Within r²SCAN+rVV10, the band of the O-H stretch of hydrogen-bonded OH bonded to Si (the higher in wavenumber of 2 such; one mode per cell) at the reacting site after the step Si-O-H* + HfCl4 → Si-O-HfCl3* + HCl (earlier: SiCl4 binds at O-H and loses Cl as HCl, then H2O replaces the grafted group's Cl with OH, releasing HCl (three times)) on hydroxylated (101) face of α-cristobalite SiO2 with 4.9 OH nm⁻² present as single silanols (in-plane cell area of 1.6 nm²) (remark: not checked against measurements; the product may have lower forms) is found to have an infrared band strength per cell for out-of-plane polarisation of 130 km/mol.